Calculated properties

1. clean Rh(111), surface Rh atom (bonded to H and 9 Rh; level with the adsorbate-free surface's top heavy atom) beside reacted Ta(NMe2)5 (split into C8H24N4Ta (on Rh) and C2H6N (on Rh)), surface coverage 1.01 nm⁻²: r2SCAN+rVV10 (remark: other products may be lower) internuclear distance of the rhodium-hydrogen bond 1.99 Å, shortest Rh–Rh bond 2.62 Å, d_max(Rh–Rh) 2.69 Å